Calculations on Ga-substituted polar orthorhombic Hf0.75Zr0.25O2 with Ga on 12.5% of cation sites and 3.12% of the O sites vacant to compensate it (no applied stress, one SQS realization with cell contents Hf21Zr7Ga4O62) with r²SCAN+rVV10 yield a mean Born effective charge of Ga of 3.43 e, a mean Born effective charge of Hf of 5.14 e, a mean Born effective charge of Zr of 5.24 e and a mean Born effective charge of O of -2.55 e. Calculations on cation-codoped polar orthorhombic ZrO2 containing Ga (9.38% of cation sites) and V (9.38% of cation sites) (no applied stress, one SQS realization with cell contents Zr26Ga3V3O64) with r²SCAN+rVV10 (remark: the polar phase is strongly distorted) yield a mean Born effective charge of Ga of 3.49 e, a mean Born effective charge of Zr of 5.44 e, a mean Born effective charge of V of 5.52 e and a mean Born effective charge of O of -2.63 e.